DFT results

LiVRuGe in F-43m by r2SCAN meta-GGA => ΔHf -0.42 eV/atom